{"compound": "ZnCdMgO₃", "space_group": "C2/m, #12", "method": "DFT (r2SCAN)", "lattice constant a [Å]": 13.78, "cell parameter along the b axis [Å]": 3.088, "lattice parameter c [Å]": 6.254}
{"compound": "CoPtO₂ delafossite", "system": "Ag substitutional on Pt, 14.3% Ag substitution", "method": "DFT (r2SCAN)", "lattice constant a [Å]": 2.826, "lattice parameter c [Å]": 17.91, "average distance from the dopant site to its 2 nearest neighbors [Å]": 2.100, "relative change in volume per atom [%]": 0.968}
{"compound": "TlPdLa", "space_group": "P31m, #157", "system": "Ge substitutional on Tl, site fraction 1/9", "method": "DFT (r2SCAN)", "lattice constant a [Å]": 7.914, "lattice parameter c [Å]": 4.034, "average distance from the dopant site to its 12 nearest neighbors [Å]": 3.201, "relative change in volume per atom [%]": -1.306}
{"compound": "Al₆N₂P₃As", "space_group": "Cm, #8", "system": "Zn substitutional on Al (site 6 of 6), site fraction 1/18", "method": "DFT (r2SCAN)", "lattice constant a [Å]": 13.67, "cell parameter along the b axis [Å]": 3.553, "lattice parameter c [Å]": 8.565, "average distance from the impurity site to its closest neighbour [Å]": 2.044, "relative change in volume per atom [%]": -0.387}
{"compound": "In₃Zn₄La₂Mg", "space_group": "C222, #21", "system": "Ag substitutional on In (4-fold site), site fraction 1/9", "method": "DFT (r2SCAN)", "lattice constant a [Å]": 6.333, "cell parameter along the b axis [Å]": 6.338, "lattice parameter c [Å]": 11.31, "average distance from the dopant site to its 4 nearest neighbors [Å]": 2.658, "relative change in volume per atom [%]": -0.448}
{"compound": "Ge₃SiO₈", "space_group": "P2/m, #10", "method": "DFT (r2SCAN)", "lattice constant a [Å]": 4.351, "cell parameter along the b axis [Å]": 2.821, "lattice parameter c [Å]": 8.720, "D_calc [g/cc]": 5.804, "average nearest-neighbour interatomic distance [Å]": 1.833, "lattice parameter β (conventional cell) [deg]": 90.36}
{"compound": "NaInP", "space_group": "C2/m", "method": "DFT (r2SCAN)", "lattice constant a [Å]": 10.29, "cell parameter along the b axis [Å]": 4.119, "lattice parameter c [Å]": 7.276}
{"compound": "rhombohedral NiLaO₃", "method": "DFT (r2SCAN)", "lattice constant a [Å]": 5.425, "lattice parameter c [Å]": 13.08, "experiment": "a = 5.452, c = 13.157 Å (rhombohedral perovskite)"}